Calculations on Cl<sub>2</sub> adsorbed on low-cristobalite SiO<sub>2</sub>(101) with a surface Si–CH<sub>3</sub> density of 4.9 nm⁻² (coverage 0.61 per nm², reacted: split into CH3Cl (with CH3 from the surface, unbound) and Cl (on Si), 1 Cl-Cl bond opened) with r²SCAN+rVV10 (remark: not checked against measurements; other products may be lower) yield an E<sub>ads</sub> for reactive adsorption from the gas phase (negative if exothermic) of -2.39 eV. Calculations on V_O near the interface of m-HfO<sub>2</sub> (001) over amorphous SiO<sub>2</sub> (2.6 Å into the monoclinic HfO2 from interface 2, at a site bonded to 4 Hf) with r²SCAN (remark: one site in one model; shallow levels aren't counted) yield a favored charge state at E<sub>F</sub> = E<sub>V</sub> of monoclinic HfO<sub>2</sub> of 2 e and a lowest-energy charge state with E<sub>F</sub> at the CBM of monoclinic HfO<sub>2</sub> of 0.00 e. With rev-vdW-DF2, we obtain for the reaction Ir(CH2CHCH2)3* + H* → Ir(CH2CHCH2)2* + CH3CHCH2* on Al/Ir-terminated IrAl(110) (remark: this method puts whole depositions too far uphill; a bond is so stretched that an adsorbate may be little more than its pieces) an energy change of the surface reaction, each species adsorbed on its own of -2.51 eV. With r²SCAN+rVV10//rev-vdW-DF2, we obtain for the Al3 V1(211) surface (I4/mmm, tetragonal) (outer planes as cut: Al/V/Al/Al at depths of 0.0/0.4/0.8/1.2 Å, axes: 3.8 × 3.8 × 8.3 Å) (remark: not checked against measurements) a surface energy γ (at mid-range chemical potentials) of 2.31 J m⁻². With r²SCAN+rVV10, we obtain for the band of the rock of SiH3 bonded to Si (2 modes per cell) at the reacting site after the step Si2H6(g) → Si2H5* + H* (at the two atoms of one dimer (bare Si and bare Si)) on otherwise hydrogen-saturated 2×1 silicon (001) surface (2.4 nm² cell) (remark: the product may have lower forms) a relative weight of the specified vibration in the band of 58 %. Calculations on an O atom (bonded to 3 In and 1 Zn; 2.61 Å from the defect) at interstitial H (charge -1; as H on metal; nearest metals In at 1.7 Å, In at 2.2 Å, Zn at 2.3 Å, Zn at 3.4 Å and In at 3.5 Å) in amorphous In-Ga-Zn-O (In:Ga:Zn = 10:1:1) with r²SCAN (remark: such values missed their lab check; a learned potential made the glass; usually not the lowest form at this charge; includes a lasting rearrangement of the glass) yield a C_Q (e²qQ/h) of ¹⁷O of -1.45 MHz and an asymmetry η<sub>Q</sub> of the quadrupole coupling tensor of 0.41. With rev-vdW-DF2, we obtain for the surface step CH<sub>3</sub>C(O)O* + O* → CH<sub>2</sub>C(O)O* + OH* on the (0001) face of ruthenium (remark: the barrier may be too low, as DFT didn't follow the whole path) a C-H bond length in the transition state (breaking bond) of 2.79 Å, a d(H–O) at the transition state for the incipient bond of 0.98 Å, a TS imaginary mode frequency with a frozen slab (absolute value) of 24 1/cm, a net Bader charge of the adsorbate at the transition state of -1.40 e and an E<sub>ZPE</sub>(TS) − E<sub>ZPE</sub>(IS) of -0.09 eV. Calculations on an isolated pair of neutral Al and Cd atoms (lowest electronic state found, relative to the separate atoms) with scalar-relativistic MP2 (remark: not checked against measurements) yield an interaction energy at a separation of 0.5 Å of 1181.0 eV, an interaction energy at a separation of 0.6 Å of 677.8 eV, an interaction energy at a separation of 0.7 Å of 417.2 eV, an interaction energy at a separation of 0.8 Å of 268.2 eV, an interaction energy at a separation of 0.9 Å of 168.4 eV and an interaction energy at a separation of 1 Å of 105.0 eV.